First-principles data

At the B2GP-PLYP-D3(BJ)//ωB97X-D3(BJ) level, gaseous C6H6 (name: benzene) shows a vertical ionization energy of 9.35 eV and an adiabatic ionization energy of 9.14 eV. At the PBE0-D3(BJ)//ωB97X-D3(BJ) level, gaseous AsH(NMe2) (name: (dimethylamido)hydridoarsenic) (remark: not checked against measurements) shows a vertical ionization energy of 6.97 eV, an adiabatic ionization energy of 6.83 eV, a vertical electron affinity of 0.32 eV, an adiabatic electron affinity of 0.83 eV and an anion vertical detachment energy of 1.14 eV. At the CCSD(T)//ωB97X-D3(BJ) level, gaseous WO2Cl2 (name: dichlorodioxotungsten) (remark: not checked against measurements) shows a vertical ionization energy of 11.90 eV, an adiabatic ionization energy of 11.60 eV, a vertical electron affinity of 1.43 eV, an adiabatic electron affinity of 2.15 eV and an anion vertical detachment energy of 2.75 eV. According to B2GP-PLYP-D3(BJ)//ωB97X-D3(BJ), gaseous GeEt (name: ethylgermanium) (remark: not checked against measurements) has a vertical ionization energy of 6.93 eV, an adiabatic ionization energy of 6.82 eV, a vertical electron affinity of 0.76 eV, an adiabatic electron affinity of 0.80 eV and an anion vertical detachment energy of 0.84 eV.